| Formula | Symmetry | System | Method | Remark | Result |
|---|---|---|---|---|---|
| tetragonal intermetallic Sc2NiGa | P4/mmm, no. 123 | - | DFT-PBEsol | - | elastic stiffness constant C13 84.53 GPa; elastic stiffness constant C33 123.8 GPa; elastic stiffness constant C44 61.13 GPa; direction-averaged Drude plasma frequency 3.796 eV; in-plane Drude plasma frequency 4.177 eV; direction-averaged resistivity scaling figure of merit (ρ_0λ) 14.13 10⁻¹⁶ Ω m² |
| monoclinic Mg4Hg2Se4TeS | Cm, no. 8 | - | HSE12 | - | conduction-band effective mass 0.16 m_0 |
| TiCu3 | Pm-3m | on the lattice of TiPd3 | PBEsol+DMFT | - | largest long-lived d-shell local moment in the paramagnetic state 0.981 μB; maximum instantaneous local moment of a d shell 1.852 μB; quasi-particle mass in units of the bare band mass 1.605 |
| Ni2Ga2Pb | P-3m1 | - | PET-OMat-S (machine-learned potential) | without LO-TO splitting | top zone-centre optical mode 254 1/cm |
| B2 CoHf | Pm-3m | - | DFT (LDA) | not the ground state; without LO-TO splitting | top zone-centre optical mode 174 1/cm |
| hexagonal Si3P4 | P63/m, no. 176 | - | DFT-HSE06 | - | calculated minimum direct band gap 0.563 eV |
| orthorhombic intermetallic Ni5AgSn2 | Amm2, no. 38 | - | DFT-r2SCAN | - | E_form 0.00 eV per atom |
| monoclinic Rb2KTlBr4 (rubidium potassium thallium bromide) | P2/m, no. 10 | - | N12 | - | atomic volume 39.3 Å^3/atom |
| cubic intermetallic MnPd2Pb | Fm-3m, no. 225 | - | DFT (LDA) | - | DOS within ~0.2 eV of E_F 0.566 states/eV per atom; avg. Fermi velocity v_F 5.420 10⁵ m/s; spin polarization near E_F -6.91 %; largest atomic spin magnetic moment 3.936 μB |
| CdY2Ag | Fm-3m | - | N12 | - | lowest optical-branch frequency at the BZ center (negative for an imaginary mode) 65.98 1/cm |
| CuAgAl2Se4 | I-4 | - | DFT (LDA) | - | calculated band gap 0.95 eV |
| Cu2Sb-type manganese aluminum germanide | - | +1% axial strain in the [001] direction | DFT-r2SCAN | without LO-TO splitting | top zone-centre optical mode 333 1/cm |
| cubic intermetallic SrAl | Pm-3m, no. 221 | - | DFT-r2SCAN | doubtful | DOS within ~0.2 eV of E_F 0.567 states/eV per atom; avg. Fermi velocity v_F 7.360 10⁵ m/s |
| cubic cuprous hexafluorophosphate (CuPF6) | Fm-3m, no. 225 | - | PET-MAD-S 1.6 (machine-learned potential) | - | atomic volume 14.0 Å^3/atom |
| CaSr3S4 | P4/mmm | - | DFT-PBEsol | - | elastic stiffness constant C13 19.62 GPa; elastic stiffness constant C33 126.4 GPa; elastic stiffness constant C44 27.25 GPa; Poisson's ratio (Voigt–Reuss–Hill average) 0.233; v_L (polycrystal) 5.430 km/s; shear sound speed (polycrystalline) 3.203 km/s |
| Ca2PtIn | P4/mmm | - | DFT (LDA) | - | E_form -0.69 eV per atom |